First-principles data

When an N atom (bonded to 2 H, and to Ti of the surface) of intact adsorbed NH2 on TiN(111) with NH adsorbed at 100% of the lattice positions that the next N atoms would occupy (θ = 1.08 nm⁻²) is calculated with r2SCAN on r2SCAN+rVV10 geometries (remark: an idealized termination; at best metastable, as a reacted form is lower; a bond of the surface opens), the Bader charge of N (ground state) is -1.39 e.

When interstitial Ag in rhombohedral BaTiO3 in R3m is calculated with G₀W₀@r2SCAN + r2SCAN relaxation energies (remark: a lower state may be missing; less sure for a partly filled d or f shell; the host's gap is unsure; not converged with the cell's size; not checked against measurements), the transition level above valence band (+3/+2) is 1.26 eV and the transition level above valence band (+2/+1) is 1.84 eV.

When the band of the rock of CH3 bonded to N (mixed with the antisymmetric N-C stretch of CH3 bonded to N; the 3rd highest in wavenumber of 3 such; 6 modes per cell) at the reacting site after the step Ge-O-H* + Hf(NMe2)4 → Ge-O-Hf(NMe2)3* + HNMe2 (earlier: GeCl4 binds at O-H and loses Cl as HCl, then H2O replaces the grafted group's Cl with OH, releasing HCl (three times)) on α-cristobalite SiO2(101) with 4.9 single silanols per nm² (1.6 nm² cell) is calculated with PBEsol (remark: not checked against measurements; the product may have lower forms), the infrared intensity (per cell, field normal to the surface) is 15 km/mol.

We ran DD-PBE0 on F_i in a-In-Ga-O (In:Ga = 1:2) (site where it relaxes to a fluoride ion in the -1 charge state, d(F–Ga) = 1.98 Å, d(F–In) = 2.17, 2.29 Å, EF = EC, μ_F = ½E(F2)) (remark: a learned potential made the glass; not checked against measurements; one site in one model; includes a lasting rearrangement of the glass) and found that its formation energy (charge -1) is -3.48 eV.

When the gas-phase protolysis Ru(Me-amd)2(CO)2 + (CH3)3CNH2 → Ru((CH3)3CNH)(Me-amd)(CO)2 + HMe-amd (HMe-amd: N,N'-dimethylacetamidine, Me-amd: N,N'-dimethylacetamidinate) is calculated with transition-state theory with Eckart tunneling on r2SCAN-D4//ωB97X-D3(BJ) (ωB97X-V for some structures) (remark: the same calculation in ωB97M-V missed its lab check on rates; in ωB97M-V at 300 °C it's limited by the products' separation, so only an upper bound; overstated, as the saddle lies below the reactants; a second search found a slower path, over a saddle), the log10 of the rate constant in cm³ molecule⁻¹ s⁻¹ (100 °C, high-pressure limit) is -21.8, the log10 of the rate constant in cm³ molecule⁻¹ s⁻¹ (200 °C, high-pressure limit) is -18.9, the log10 of the rate constant in cm³ molecule⁻¹ s⁻¹ (300 °C, high-pressure limit) is -17.0 and the log10 of the rate constant in cm³ molecule⁻¹ s⁻¹ (400 °C, high-pressure limit) is -15.6.

When the reaction Co(acac)3(g) + 2/3 Si3H8(g) → CoSi2(s) + 3 CH3CCH(g) + 6 CO(g) + 43/6 H2(g) (acac: acetylacetonate) is calculated with rev-vdW-DF2 (remark: this method missed its lab check, putting depositions too far uphill), the electronic reaction energy is 13.15 eV, the reaction free energy with each gas at 1 bar (200 °C) is 1.35 eV, the reaction free energy with each gas at 1 bar (300 °C) is -0.74 eV and the reaction free energy with each gas at 1 bar (400 °C) is -2.83 eV.

We ran HSE06 (partly with r2SCAN force constants) + T-matrix and Boltzmann transport on Au on In's site in ZnInGaO4 in R3m (ordered model, neutral, 1e20 defects/cm³, averaged over directions) (remark: the same calculation in r2SCAN missed its lab check; the real, disordered material conducts heat much less well) and found that its lattice thermal conductivity at 300 K (with only the defect's mass change) is 22.1 W/(m K) and its lattice thermal conductivity at 300 K (with only the defect's force-constant change) is 22.3 W/(m K).

When Cd on Ga's site next to Mg on Ga's site in zinc-blende GaP in F-43m (charge -1, spin 1/2, about Cs symmetry) is calculated with r2SCAN on HSE06 geometries, the net spin on all the Cd atoms is 0.04 electrons, the net spin on all the Ga atoms is 0.04 electrons, the net spin on all the Mg atoms is 0.03 electrons and the net spin on all the P atoms is 0.89 electrons.

When a platinum interstitial in alpha-Al2O3 (charge +4, atom: O with 4 Al at 1.92 to 2.15 Å and 1 Pt at 1.98 Å, 2.0 Å from the defect) is calculated with r2SCAN ΔSCF (remark: such values missed their lab check; metastable, as the same atoms form a lower defect), the core-level O 1s binding-energy shift (relative to the perfect crystal) is 2.76 eV, the initial-state part of the O 1s shift (relative to the perfect crystal) is 3.58 eV and the final-state (screening) part of the O 1s shift (relative to the perfect crystal) is -0.82 eV.

When a complex of germanium incorporated on the silicon sublattice and antisite silicon on the carbon sublattice in 4H-SiC (Si_h–C_k site pair, total magnetization 1 μ_B (q = +1) and 0 μ_B (q = 0)) is calculated with HISS (remark: the same atoms are lower as another defect; this method missed its lab check), the transition level above valence band (+1/0) is 0.44 eV and the transition level below conduction band (+1/0) is 3.24 eV.

We ran PBE0-D4//rev-vdW-DF2 on solid Sn(C7H11N2)2 (C7H11N2 has SMILES CN(C)Cc1ccc[n-]1) (4 formula units per primitive cell of the P21/c molecular crystal) (remark: the same calculation in rev-vdW-DF2 missed its lab check on differences between like compounds) and found that its sublimation enthalpy at 298 K is 117.1 kJ/mol.

We ran PBE0-D3(BJ)/SMD//B3LYP-D4 on the aqueous cleavage of the Si-O bond of Si(CH3)2-O in the ring Si(CH3)2O(SiH2O) (a cluster model of a low-k organosilicate) by water (helped by H3PO4) (3 additional explicit water molecules, 1 M etchant, associative mechanism) (remark: this method missed its lab check; the change with temperature is unreliable) and found that its log10 of the Eyring rate per bond in s⁻¹ (80 °C, 1 mol/L of etchant) is 4.7 and its log10 of the Eyring rate per bond in s⁻¹ (160 °C, 1 mol/L of etchant) is 4.4.

We ran r2SCAN+rVV10 on the etch step (*NH)2(*O)Si(OH) + HCl(g) → (*NH)2SiCl(OH) + *OH (HCl breaking the Si-O back bond) on a-Si2N2O (1.7 NH2 nm⁻², 3.4 OH nm⁻², 3.4 NH nm⁻²) (at the Si atom initially bonded to two O (1.62, 1.66 Å) and two N (1.70, 1.73 Å), 1.66 Å bond cleaved, 1.18 nm² surface cell) (remark: its edge-sharing tetrahedra may be unusually reactive; one patch of a glass that a learned potential made; one site of one small amorphous model; the surface is metastable, as it has a lower form) and found that its zero-point correction to the reaction energy (from the separated reactants to the product) is 0.09 eV.

We ran r2SCAN ΔSCF on r2SCAN+rVV10 geometries on a C atom (in C3NiO3; bonded to O and Ni, and to Hf of the surface) of the adsorbed product of the step Ni(CO)4 → Ni(CO)3* + CO on hydroxylated monoclinic HfO2(-111), with 2.3 terminal OH and 2.3 bridging OH per nm² (coverage 0.76 per nm²) (remark: not checked against measurements; the product may have lower forms; less sure, as electrons probably drifted into a level that the hole pulls down) and found that its core-level C 1s binding-energy shift (relative to C bonded to O and Ni in gaseous Ni(CO)4) is -1.72 eV and its final-state (screening) part of the C 1s shift (relative to C bonded to O and Ni in gaseous Ni(CO)4) is -1.40 eV.

When interstitial B in the subsurface of Si-terminated tetragonal WSi2(112) (most stable subsurface site at depths of 2.15 to 4.3 Å, 1.2 B per nm²) is calculated with BEEF-vdW on rescaled rev-vdW-DF2 geometries (remark: the same calculation in rev-vdW-DF2 missed its lab check on pure metals; reference state: metastable, as a structure with a displaced host atom lies lower), the energy relative to B on the surface is -0.34 eV.

We ran PBEsol ΔSCF on r2SCAN+rVV10 geometries on a C atom (in C4H10Ga; bonded to 2 H, C and Ga; one of 2 alike) of reacted GaEt3 (split into C4H10Ga (on As) and C2H5 (on Ga)) on bare, unpassivated (110) GaAs (θ = 0.74 nm⁻²) (remark: not checked against measurements; other products may be lower) and found that its core-level C 1s binding-energy shift (relative to C bonded to 2 H, C and Ga in gaseous GaEt3) is -0.70 eV.

We ran optB88-vdW//rev-vdW-DF2 on the reaction TiCpCl3(g) + 7/2 SiHCl3(g) + 6 H2(g) → TiSi2(s) + 3/2 SiCl2(g) + 5/2 C2H4(g) + 21/2 HCl(g) (remark: this method missed its lab check, putting depositions too far uphill) and found that its electronic reaction energy is 11.56 eV, its reaction free energy with each gas at 1 bar (200 °C) is 8.55 eV, its reaction free energy with each gas at 1 bar (300 °C) is 7.88 eV and its reaction free energy with each gas at 1 bar (400 °C) is 7.23 eV.

When a W atom (bonded to 2 O at 2.20 to 2.35 Å, 9 W at 2.66 to 3.27 Å and 1 Al at 2.70 Å; bonded to the added Al; in the electrode's outer plane) at Al on W's site (in the electrode's outer plane) in a stack of W(110)/a-HfO2/W(110) stack with 6.2 extra O atoms per nm² is calculated with r2SCAN ΔSCF (remark: atoms' shifts narrowly missed their lab check; one small model of the interface; the stack has a lower, rebuilt form), the core-level W 4f7/2 binding energy (from the Fermi level, calibrated to one measured line) is 30.99 eV and the core-level W 4f binding-energy shift (relative to the mean line inside the electrode without the defect) is -0.08 eV.

When gaseous GeCl2(NMe3) (name: dichloro(trimethylamine)germanium) is calculated with binary-encounter-Bethe (BEB) theory on G0W0 levels//ωB97X-D3(BJ) (remark: not checked against measurements), the electron-impact ionization rate coefficient (Maxwellian electrons, kT = 2 eV) is 6.8e-16 m³/s, the electron-impact ionization rate coefficient (Maxwellian electrons, kT = 3 eV) is 5.3e-15 m³/s, the electron-impact ionization rate coefficient (Maxwellian electrons, kT = 5 eV) is 3.3e-14 m³/s and the electron-impact ionization rate coefficient (Maxwellian electrons, kT = 10 eV) is 1.6e-13 m³/s.

We ran LAK on r2SCAN geometries on an O atom (bonded to 2 Ga and 1 Zn at 1.88 to 1.99 Å) in amorphous gallium zinc oxide with an atomic Ga:Zn ratio of 2:1 (pristine structure from quench run 7) (remark: such values missed their lab check; a learned potential made the glass) and found that its quadrupole coupling C_Q of ¹⁷O is 2.58 MHz.

We ran PW6B95-D3(BJ)//ωB97X-D3(BJ) on the gas-phase protolysis ScCp2Cl + CH3OH → Sc(CH3O)Cp2 + HCl (remark: the same calculation in ωB97M-V missed its lab check on transition metals' reaction enthalpies) and found that its reaction enthalpy at 298 K is 53.3 kJ/mol.

When an O atom (bonded to 2 Ga and 1 Zn at 1.86 to 1.93 Å) in amorphous phase of In-Ga-Zn-O with 3:2:1 cation stoichiometry (pristine structure from quench run 7) is calculated with LAK on r2SCAN geometries (remark: such values missed their lab check; a learned potential made the glass), the quadrupole coupling C_Q of ¹⁷O is 4.57 MHz.

We ran HSE06 on substitutional Bi on the B site next to V_N in suspended monolayer h-BN (remark: such sites, shapes and spins missed their lab check) and found that its net spin moment (charge -1) is 0.0 μB, its distance from the Bi atom to its nearest neighbour, B (charge -1) is 2.32 Å and its Bader charge of the Bi atom (charge -1) is 0.79 e.

When CN on the Al/Co-terminated (110) surface of CoAl at an initial I coverage of 3.3 atoms nm⁻² (0.91 nm² surface supercell) is calculated with r2SCAN+rVV10//rev-vdW-DF2 (remark: the same calculation in rev-vdW-DF2 missed its lab check on clean surfaces; the slab's lower magnetic state isn't used), the formation energy (against CH4(g), NH3(g) and H2(g)) is 1.50 eV and the change in adsorption energy from the clean surface (positive if weaker) is -0.23 eV.